{"compound": "corundum-type In₂O₃", "system": "substitutional phosphorus on the indium site, 1 out of 16", "method": "SevenNet-l3i5+D3(BJ) (machine-learned potential)", "substitutional energy [eV]": 1.60}
{"compound": "beta-InSe", "space_group": "P63/mmc", "system": "Be substituting for Se, 1 in 16", "method": "MACE-MPA-0 (machine-learned potential)", "remark": "doubtful: it includes the strain energy of another functional's geometry", "substitutional energy [eV]": 3.70}
{"compound": "TaIrSi", "space_group": "Pnma, No. 62", "system": "substitutional molybdenum on the tantalum site, 1 out of 8", "method": "TM", "remark": "doubtful: it includes the strain energy of another functional's geometry", "substitutional energy [eV]": 0.90}
{"compound": "AuInBi", "space_group": "P3m1, No. 156", "system": "substitutional tin on the indium site (site 1 of 3), 1 out of 12", "method": "PET-MAD-S 1.6 (machine-learned potential)", "substitutional energy [eV]": 0.23}
{"compound": "RbZn₂BO₃Br₂", "space_group": "R32, No. 155", "system": "substitutional gallium on the zinc site, 1 out of 8", "method": "r2SCAN+D3(BJ)-ATM", "substitutional energy [eV]": 1.57}
{"compound": "ordered Sn₀.₂₅Si₀.₇₅", "space_group": "Pm, No. 6", "system": "substitutional bismuth on the tin site (site 3 of 3), 1 out of 6", "method": "HSE06 hybrid DFT", "substitutional energy [eV]": 0.93}
{"compound": "δ′-Ti2N", "space_group": "I41/amd", "system": "Ta substituting for Ti, 1 in 20", "method": "r2SCAN meta-GGA", "substitutional energy [eV]": 0.81}
{"compound": "NbSnS₃Se", "space_group": "P3m1, No. 156", "system": "substitutional nitrogen on the sulfur site (site 6 of 6), 1 out of 18", "method": "r2SCAN+D3(BJ)", "remark": "doubtful", "substitutional energy [eV]": 1.08}